Simulation summary

With DFT-PBEsol, we obtain for CoSn (P6/mmm) a B0 of 146 GPa. With DFT-r2SCAN, we obtain for Ti3PN (Cmcm) a B0 of 202 GPa. Calculations on stannite copper cadmium tin selenide (I-42m) with DFT-r2SCAN yield a B0 of 60 GPa. Calculations on Sr6ZrO8 (Fm-3m) with DFT-r2SCAN yield a B0 of 93 GPa. With DFT-r2SCAN, we obtain for BaGa(BO3)F2 (P63/m) a B0 of 78 GPa. With DFT-r2SCAN, we obtain for pyrochlore cadmium pyroantimonate a B0 of 178 GPa. With r²SCAN+rVV10, we obtain for Rb3GaSb2 (Ibam) a B0 of 15 GPa. Calculations on Ru2NbAl (Fm-3m) with DFT-r2SCAN yield a B0 of 249 GPa. With r²SCAN+rVV10, we obtain for CrSCl (chromium sulfide chloride) (Pmmn) a B0 of 37 GPa. Calculations on Sr10Bi4O3 (I4/mmm) with DFT-r2SCAN yield a B0 of 37 GPa. Calculations on Cd3V2O8 (cadmium orthovanadate) (P21) with DFT-r2SCAN yield a B0 of 92 GPa. With DFT-r2SCAN, we obtain for LiY(CO3)2 (I-42d) a B0 of 123 GPa. With r²SCAN+rVV10, we obtain for ScPtSn (P-62c) a B0 of 135 GPa. Calculations on Mg2IrCu3 (R-3m) with DFT-PBEsol yield a B0 of 132 GPa. Calculations on LiNbO3-type LiUO3 with r²SCAN+U yield a B0 of 92 GPa. With DFT-r2SCAN, we obtain for CaAl5 (P6/mmm) a B0 of 67 GPa.